With LAK on r2SCAN geometries, we obtain for an In atom (neighbours O at 2.09, 2.10, 2.13 and 2.18 Å; nearest metal In at 3.04 Å; 2.18 Å from the defect) at an O vacancy (charge +1; the missing O was bonded to 4 In; nearest metals In at 2.2 Å, In at 2.3 Å, In at 2.5 Å, In at 2.5 Å and Ga at 3.5 Å) in low-density amorphous structure of InGaZnO4 at 5.53 grams per cubic centimetre (remark: a learned potential made the glass; this form is never the stable one in HSE06) a local s spin magnetization inside the PAW sphere of 0.060 electrons, a p spin population ρ_p inside the atom's PAW sphere of 0.031 electrons and a d spin density integrated over the atom's PAW sphere of 0.006 electrons. Calculations on an O atom (neighbours Ga at 1.86 Å (which has 4 O), Ga at 1.91 Å (3 O), In at 2.09 Å (6 O); 3.94 Å from the defect) at an O vacancy holding one H (charge 0; as H on metal; the missing O was bonded to 1 In, 1 Ga and 1 Zn; nearest metals In at 1.9 Å, Zn at 2.1 Å, Ga at 2.3 Å, In at 3.3 Å and In at 3.4 Å) in amorphous In-Ga-Zn-O (In:Ga:Zn = 2:3:1) with HSE06 on r2SCAN geometries (remark: a learned potential made the glass; it may ionize in a larger cell; this form is never the stable one in HSE06) yield a local s spin magnetization inside the PAW sphere of 0.007 electrons and a p spin population ρ_p inside the atom's PAW sphere of 0.042 electrons. With DFT-r2SCAN, we obtain for an H atom (neighbours Zn at 1.63 Å (which has 3 O), Zn at 1.87 Å (4 O), In at 2.42 Å (5 O); nearest O at 2.20 and 2.65 Å) at interstitial H (charge 0; as H on metal; nearest metals Zn at 1.6 Å, Zn at 1.9 Å, In at 2.4 Å, Zn at 3.1 Å and Zn at 3.2 Å) in amorphous oxide of In and Zn in the atomic ratio 1:1 (remark: a learned potential made the glass; the structure isn't a minimum in HSE06; this form is never the stable one in HSE06) a local s spin magnetization inside the PAW sphere of 0.117 electrons. Calculations on a Zn atom (neighbours O at 1.89, 2.00, 2.01 and 2.05 Å; nearest metal Zn at 2.82 Å; 2.89 Å from the defect) at interstitial H (charge 0; as H on metal; nearest metals Zn at 1.8 Å, Zn at 1.8 Å, Zn at 2.7 Å, Zn at 2.9 Å and Zn at 2.9 Å) in amorphous oxide of Ga and Zn in the atomic ratio 1:5 with DFT-r2SCAN (remark: a learned potential made the glass; this form is never the stable one in HSE06) yield a local s spin magnetization inside the PAW sphere of -0.001 electrons, a p spin population ρ_p inside the atom's PAW sphere of -0.001 electrons and a d spin density integrated over the atom's PAW sphere of 0.002 electrons. Calculations on an H atom (neighbours Ga at 1.65 Å (which has 3 O), Ga at 1.97 Å (4 O); nearest O at 2.53 and 2.53 Å) at an O vacancy holding one H (charge 0; as H on metal; the missing O was bonded to 2 Ga and 1 Zn; nearest metals Ga at 1.8 Å, Zn at 2.0 Å, Ga at 2.2 Å, Ga at 2.6 Å and Ga at 2.8 Å) in amorphous Ga-Zn oxide (Ga:Zn = 5:1) with DFT-r2SCAN (remark: a learned potential made the glass; this form is never the stable one in HSE06) yield a local s spin magnetization inside the PAW sphere of 0.031 electrons. With LAK on r2SCAN geometries, we obtain for a Zn atom (neighbours O at 1.94, 1.95 and 2.06 Å; nearest metal Zn at 2.85 Å; 1.8 Å from the defect) at an O vacancy (charge +1; the missing O was bonded to 1 In, 1 Ga and 2 Zn; nearest metals Ga at 1.7 Å, Zn at 1.8 Å, Zn at 2.0 Å, In at 2.6 Å and Zn at 3.3 Å) in amorphous In-Ga-Zn oxide (In:Ga:Zn = 5:1:6) (remark: a learned potential made the glass; this form is never the stable one in HSE06) a local s spin magnetization inside the PAW sphere of 0.024 electrons, a p spin population ρ_p inside the atom's PAW sphere of 0.036 electrons and a d spin density integrated over the atom's PAW sphere of 0.011 electrons. With HSE06 on r2SCAN geometries, we obtain for an In atom (neighbours O at 2.06, 2.08, 2.11, 2.11 and 2.25 Å; nearest metal In at 3.20 Å; 5.09 Å from the defect) at an O vacancy (charge +1; the missing O was bonded to 3 In and 1 Ga; nearest metals Ga at 1.9 Å, In at 2.3 Å, In at 2.5 Å, In at 2.8 Å and In at 3.5 Å) in amorphous In-Ga-Zn-O (In:Ga:Zn = 10:1:1) (remark: a learned potential made the glass; this form is never the stable one in HSE06) a local s spin magnetization inside the PAW sphere of 0.004 electrons, a p spin population ρ_p inside the atom's PAW sphere of 0.003 electrons and a d spin density integrated over the atom's PAW sphere of 0.001 electrons. Calculations on a Zn atom (neighbours O at 1.89, 1.95 and 2.00 Å; H at 1.67 Å; nearest metal Zn at 3.01 Å; 1.67 Å from the defect) at an O vacancy holding one H (charge 0; as H on metal; the missing O was bonded to 1 In, 2 Ga and 1 Zn; nearest metals Ga at 1.7 Å, Ga at 1.9 Å, Zn at 1.9 Å, In at 2.6 Å and Ga at 3.2 Å) in amorphous In-Ga-Zn-O (In:Ga:Zn = 1:3:6) with LAK on r2SCAN geometries (remark: a learned potential made the glass; this form is never the stable one in HSE06) yield a local s spin magnetization inside the PAW sphere of 0.008 electrons, a p spin population ρ_p inside the atom's PAW sphere of 0.013 electrons and a d spin density integrated over the atom's PAW sphere of 0.014 electrons. With DFT-r2SCAN, we obtain for an O atom (neighbours Ga at 1.80 Å (which has 3 O), Ga at 1.87 Å (4 O), Ga at 2.05 Å (5 O); 5.49 Å from the defect) at an O vacancy holding one H (charge 0; as H on metal; the missing O was bonded to 2 Ga and 1 Zn; nearest metals Zn at 1.6 Å, Ga at 1.9 Å, Ga at 2.2 Å, Zn at 3.3 Å and Zn at 3.6 Å) in amorphous Ga-Zn oxide (Ga:Zn = 2:1) (remark: a learned potential made the glass; this form is never the stable one in HSE06) a local s spin magnetization inside the PAW sphere of 0.004 electrons and a p spin population ρ_p inside the atom's PAW sphere of 0.061 electrons. Calculations on an In atom (neighbours O at 2.12, 2.18, 2.26, 2.27, 2.31 and 2.37 Å; nearest metal In at 3.26 Å; 5.87 Å from the defect) at an O vacancy holding one H (charge 0; as H on metal; the missing O was bonded to 2 In and 1 Ga; nearest metals Ga at 1.9 Å, In at 2.2 Å, In at 2.3 Å, In at 3.4 Å and In at 3.5 Å) in amorphous In-Ga oxide (In:Ga = 2:1) with HSE06 on r2SCAN geometries (remark: a learned potential made the glass; this form is never the stable one in HSE06) yield a local s spin magnetization inside the PAW sphere of 0.002 electrons, a p spin population ρ_p inside the atom's PAW sphere of 0.001 electrons and a d spin density integrated over the atom's PAW sphere of 0.000 electrons. With HSE06 on r2SCAN geometries, we obtain for a Ga atom (neighbours O at 1.84, 1.87, 1.87 and 1.89 Å; nearest metal Ga at 3.09 Å; 4.93 Å from the defect) at an O vacancy holding one H (charge 0; as H on metal; the missing O was bonded to 3 Ga; nearest metals Ga at 1.9 Å, Ga at 2.0 Å, Ga at 3.0 Å, Ga at 3.0 Å and Ga at 3.0 Å) in a-Ga2O3 (remark: a learned potential made the glass; this form is never the stable one in HSE06) a local s spin magnetization inside the PAW sphere of 0.008 electrons, a p spin population ρ_p inside the atom's PAW sphere of 0.005 electrons and a d spin density integrated over the atom's PAW sphere of 0.001 electrons. Calculations on an In atom (neighbours O at 2.08, 2.15, 2.19, 2.23, 2.30 and 2.32 Å; nearest metal Ga at 3.17 Å; 4.19 Å from the defect) at an O vacancy (charge +1; the missing O was bonded to 1 In and 2 Zn; nearest metals Zn at 1.8 Å, In at 1.8 Å, Zn at 1.9 Å, Ga at 3.5 Å and Ga at 3.7 Å) in amorphous In-Ga-Zn-O (In:Ga:Zn = 1:2:1) with HSE06 on r2SCAN geometries (remark: a learned potential made the glass; this form is never the stable one in HSE06) yield a local s spin magnetization inside the PAW sphere of 0.005 electrons, a p spin population ρ_p inside the atom's PAW sphere of 0.003 electrons and a d spin density integrated over the atom's PAW sphere of 0.001 electrons. Calculations on an H atom (neighbours Zn at 1.66 Å (which has 4 O), Zn at 1.78 Å (3 O); nearest O at 2.28 and 2.42 Å) at interstitial H (charge 0; as H on metal; nearest metals Zn at 1.7 Å, Zn at 1.8 Å, In at 2.8 Å, Zn at 2.9 Å and Zn at 3.3 Å) in amorphous oxide of In and Zn in the atomic ratio 1:2 with DFT-r2SCAN (remark: a learned potential made the glass; the structure isn't a minimum in HSE06; this form is never the stable one in HSE06) yield a local s spin magnetization inside the PAW sphere of 0.132 electrons. With DFT-r2SCAN, we obtain for a Zn atom (neighbours O at 1.95, 1.99, 2.03 and 2.06 Å; H at 1.72 Å; nearest metal Zn at 2.84 Å; 1.72 Å from the defect) at interstitial H (charge 0; as H on metal; nearest metals Zn at 1.7 Å, Zn at 1.9 Å, Zn at 2.7 Å, In at 3.0 Å and Zn at 3.1 Å) in amorphous In-Ga-Zn-O (In:Ga:Zn = 3:1:2) (remark: a learned potential made the glass; the structure isn't a minimum in HSE06; this form is never the stable one in HSE06) a local s spin magnetization inside the PAW sphere of 0.000 electrons, a p spin population ρ_p inside the atom's PAW sphere of 0.006 electrons and a d spin density integrated over the atom's PAW sphere of 0.069 electrons. With DFT-r2SCAN, we obtain for an In atom (neighbours O at 2.05, 2.12, 2.19, 2.22, 2.26 and 2.35 Å; nearest metal Zn at 3.02 Å; 4.73 Å from the defect) at an O vacancy (charge +1; the missing O was bonded to 2 In and 2 Zn; nearest metals Zn at 1.9 Å, In at 2.0 Å, In at 2.5 Å, Zn at 3.0 Å and Ga at 3.4 Å) in amorphous In-Ga-Zn-O (In:Ga:Zn = 1:1:2) (remark: a learned potential made the glass; this form is never the stable one in HSE06) a local s spin magnetization inside the PAW sphere of 0.003 electrons, a p spin population ρ_p inside the atom's PAW sphere of 0.001 electrons and a d spin density integrated over the atom's PAW sphere of 0.001 electrons. With HSE06 on r2SCAN geometries, we obtain for an O atom (neighbours Zn at 1.95 Å (which has 4 O), Zn at 2.09 Å (4 O), In at 2.15 Å (5 O), Zn at 2.16 Å (4 O); 2.66 Å from the defect) at interstitial H (charge 0; as H on metal; nearest metals Zn at 1.7 Å, Ga at 3.0 Å, Zn at 3.4 Å, In at 3.4 Å and In at 3.5 Å) in amorphous In-Ga-Zn-O (In:Ga:Zn = 2:1:2) (remark: a learned potential made the glass; the structure isn't a minimum in HSE06; this form is never the stable one in HSE06) a local s spin magnetization inside the PAW sphere of 0.006 electrons and a p spin population ρ_p inside the atom's PAW sphere of 0.091 electrons.